Y5Ge (No. 12) by DFT-LDA (remark: doubtful: the average over energy may be far from the value at the Fermi level itself, and can even change the other way) => density of states within about 0.2 eV of the Fermi level 1.330 states/eV per atom
Hf4C2SbTe (No. 187) by DFT-LDA => density of states within about 0.2 eV of the Fermi level 0.345 states/eV per atom